Calculated properties

[GGA-PBEsol] weberite-type Gd3NbO7 in C222_1, No. 20, at a pressure of 10 GPa: distance from gadolinium to the furthest atom in its first coordination sphere = 2.540 Å, relative volume variation = -6.269 %
[GGA-PBEsol] Gd3SbO3 in C2/m, No. 12, at a pressure of 10 GPa (remark: not the ground state): distance from gadolinium to the furthest atom in its first coordination sphere = 2.412 Å, relative volume variation = -8.680 %
[GGA-PBEsol] Gd2Co2B3C in P1, No. 1: distance from gadolinium to the furthest atom in its first coordination sphere = 3.115 Å